Benchmark for 39R-SiC

### Lattice constant a
| source | value | notes |
|---|---|---|
| experiment | 3.08 Å | 33R |
| experiment | 3.073 Å | 33R |
| experiment | 3.079 Å | α-SiC XIV, rhombohedral, hexagonal axes |
| PBEsol | 3.081 Å | calculated |
| PBE | 3.095 Å | calculated |

### Lattice constant c
| source | value | notes |
|---|---|---|
| experiment | 83.1 Å | 33R |
| PBE | 98.69 Å | calculated |
| PBEsol | 98.23 Å | calculated |